DFT results

r2SCAN predicts that In9GaPb2 (space group P4/mmm) has a density of states within about 0.4 eV of the Fermi level of 0.464 states/eV per atom.
r2SCAN predicts that monoclinic CuAsN2 (space group C2) has a density of states within about 0.4 eV of the Fermi level of 0.422 states/eV per atom and an energy relative to the I-42d order of 138.7 meV/atom.
LDA predicts that triclinic CoPd2Sb8 (space group P-1) has a density of states within about 0.4 eV of the Fermi level of 0.432 states/eV per atom.
PBEsol gives monoclinic Ca2Sc3S6 (space group C2/m) a density of states within about 0.4 eV of the Fermi level of 0.288 states/eV per atom, a shear modulus (Hill average) of 44.99 GPa, a Young's modulus (Hill average) of 110.3 GPa, a Poisson's ratio (Hill average) of 0.226, a longitudinal speed of sound in a polycrystal of 6.538 km/s and a transverse speed of sound in a polycrystal of 3.889 km/s.
rev-vdW-DF2 gives hexagonal Ti2Se3Te (space group P-6m2) (uniaxial [0001] strain of +2.4%, laterally clamped) a density of states within about 0.4 eV of the Fermi level of 0.675 states/eV per atom, an energy relative to the unstrained cell of 1.176 meV/atom and a uniaxial stress, positive in tension of 0.857 GPa.
PBEsol gives Hf2Nb3MoN6 (space group Amm2) (-2% biaxial strain in the (001) plane) a density of states within about 0.4 eV of the Fermi level of 0.361 states/eV per atom, an energy relative to the unstrained cell of 17.81 meV/atom and a mean in-plane stress, positive in tension of -13.52 GPa.
AM05 gives cubic Fe4Ir8In3Ga (space group Pm-3m) (in the unit cell of Fe4Co8In3Ga) a density of states within about 0.4 eV of the Fermi level of 0.815 states/eV per atom, a spin polarisation near the Fermi level of -54.95 % and a largest spin moment on one atom of 2.928 μB.
rMS-RPBEl predicts that orthorhombic WMoO5 (space group Pmma) has a density of states within about 0.4 eV of the Fermi level of 0.449 states/eV per atom.
OFR2 gives trigonal Hf2Ni4ZnGa (space group P-3m1) a density of states within about 0.4 eV of the Fermi level of 0.581 states/eV per atom.
r2SCAN gives Co (space group P4132) (-2.4% biaxial strain in the (001) plane) a density of states within about 0.4 eV of the Fermi level of 0.874 states/eV per atom, a spin polarisation near the Fermi level of -71.46 % and a largest spin moment on one atom of 1.849 μB. In experiments on unstrained Co (phase not stated), the ordered moment is 1.71 μB (for Co, spin moment, 3d plus 4s, neutron diffraction).
PBEsol gives monoclinic Co3CuSe4S4 (space group C2/m) ([010]–[100] shear strain: +3%) a density of states within about 0.4 eV of the Fermi level of 0.543 states/eV per atom, an energy relative to the unstrained cell of 1.225 meV/atom and a shear stress of 0.802 GPa.
WC gives monoclinic Pt5Ge (space group C2/m) a density of states within about 0.4 eV of the Fermi level of 0.803 states/eV per atom.